Simulation summary

At the r2SCAN+rVV10 level, HfBeB (P-6m2) shows a charge-current spin polarization P_j (majority spin positive) of 0.00 %, a square root of the Fermi-surface average of v_F² of 7.34 10⁵ m/s, a smallest principal value of the plasma frequency tensor of 5.81 eV, a resistivity scaling figure of merit ρ_0 × λ of 9.7 10⁻¹⁶ Ω m², a ρλ along the best axis of 9.5 10⁻¹⁶ Ω m² and a resistivity–mean free path product along the least favorable axis of 10.3 10⁻¹⁶ Ω m². According to r2SCAN+rVV10, Sc2SbTe (P63/mmc) has a charge-current spin polarization P_j (majority spin positive) of 0.00 %, a square root of the Fermi-surface average of v_F² of 3.97 10⁵ m/s, a smallest principal value of the plasma frequency tensor of 2.04 eV, a resistivity scaling figure of merit ρ_0 × λ of 20.1 10⁻¹⁶ Ω m², a ρλ along the best axis of 15.9 10⁻¹⁶ Ω m² and a resistivity–mean free path product along the least favorable axis of 42.2 10⁻¹⁶ Ω m². At the r2SCAN+rVV10 level, Po2Te3 (C2/m) shows a charge-current spin polarization P_j (majority spin positive) of 0.00 %, a square root of the Fermi-surface average of v_F² of 12.87 10⁵ m/s, a smallest principal value of the plasma frequency tensor of 1.87 eV, a resistivity scaling figure of merit ρ_0 × λ of 15.3 10⁻¹⁶ Ω m², a ρλ along the best axis of 9.9 10⁻¹⁶ Ω m² and a resistivity–mean free path product along the least favorable axis of 143.2 10⁻¹⁶ Ω m². At the r²SCAN level, Cu2Si2As3P (P21/m) shows a charge-current spin polarization P_j (majority spin positive) of 0.00 %, a smallest principal value of the plasma frequency tensor of 0.73 eV, an ω_p (maximum over directions) of 1.58 eV, a resistivity scaling figure of merit ρ_0 × λ of 124.2 10⁻¹⁶ Ω m², a ρλ along the best axis of 68.8 10⁻¹⁶ Ω m² and a resistivity–mean free path product along the least favorable axis of 257.0 10⁻¹⁶ Ω m². According to r²SCAN, LiZn2Ge (Fm-3m) has a charge-current spin polarization P_j (majority spin positive) of 0.00 %, a smallest principal value of the plasma frequency tensor of 8.07 eV, an ω_p (maximum over directions) of 8.07 eV, a resistivity scaling figure of merit ρ_0 × λ of 8.3 10⁻¹⁶ Ω m², a ρλ along the best axis of 8.3 10⁻¹⁶ Ω m² and a resistivity–mean free path product along the least favorable axis of 8.3 10⁻¹⁶ Ω m². According to r2SCAN+rVV10, Bi2Sb (Pmma) has a charge-current spin polarization P_j (majority spin positive) of 0.00 %, a square root of the Fermi-surface average of v_F² of 12.47 10⁵ m/s, a smallest principal value of the plasma frequency tensor of 2.89 eV, a resistivity scaling figure of merit ρ_0 × λ of 18.8 10⁻¹⁶ Ω m², a ρλ along the best axis of 8.2 10⁻¹⁶ Ω m² and a resistivity–mean free path product along the least favorable axis of 55.7 10⁻¹⁶ Ω m². At the r²SCAN level, Lu3ZrN4 (P63/mmc) shows a charge-current spin polarization P_j (majority spin positive) of 0.00 %, a smallest principal value of the plasma frequency tensor of 0.38 eV, an ω_p (maximum over directions) of 0.47 eV, a resistivity scaling figure of merit ρ_0 × λ of 372.9 10⁻¹⁶ Ω m², a ρλ along the best axis of 332.7 10⁻¹⁶ Ω m² and a resistivity–mean free path product along the least favorable axis of 491.9 10⁻¹⁶ Ω m². At the r2SCAN+rVV10 level, TiTeSe (P3m1) shows a charge-current spin polarization P_j (majority spin positive) of 0.00 %, a square root of the Fermi-surface average of v_F² of 3.60 10⁵ m/s, a smallest principal value of the plasma frequency tensor of 0.70 eV, a resistivity scaling figure of merit ρ_0 × λ of 42.2 10⁻¹⁶ Ω m², a ρλ along the best axis of 30.1 10⁻¹⁶ Ω m² and a resistivity–mean free path product along the least favorable axis of 214.1 10⁻¹⁶ Ω m².